Computed values

When LaCuO2 in P6_3/mmc is calculated with r²SCAN, from the elastic constants, the compressional wave speed in the polycrystal is 5.17 km s⁻¹, the transverse elastic wave velocity v_t of the polycrystalline material is 2.22 km s⁻¹ and the Debye temperature (T_D) derived from the elastic tensor is 274 K.
We ran r²SCAN+rVV10, from the elastic constants on CdAl2SiN4 in Pmn2_1 and found that its compressional wave speed in the polycrystal is 8.68 km s⁻¹, its transverse elastic wave velocity v_t of the polycrystalline material is 4.91 km s⁻¹ and its Debye temperature (T_D) derived from the elastic tensor is 727 K.